DFT results

When SrMg2AsBi (space group P3m1) is calculated with PET-MAD-S 1.6 (machine-learned potential), the E_form is -0.93 eV atom⁻¹. We ran DFT-PBEsol on SrRhGa3 (space group I4mm) and found that its E_form is -0.55 eV atom⁻¹. When tetragonal LiYO2 is calculated with mBEEF, the E_form is -3.21 eV atom⁻¹. We ran r2SCAN+D3(BJ) on ordered CuGa2AsSe0.5S1.5 (space group C2) and found that its E_form is -0.59 eV atom⁻¹. When ordered Hf0.5Zr0.5PtGa2 (space group Amm2) is calculated with DFT-r2SCAN, the E_form is -0.82 eV atom⁻¹. We ran PET-MAD-S 1.6 (machine-learned potential) on Ti2TaIr (space group P42/mmc) and found that its E_form is -0.58 eV atom⁻¹. When TaRhAl (space group Imma) is calculated with MACE-MPA-0 (machine-learned potential), the E_form is -0.57 eV atom⁻¹. We ran SevenNet-0 (machine-learned potential) on ZnBi2SnO6 (space group R3) and found that its E_form is -1.40 eV atom⁻¹.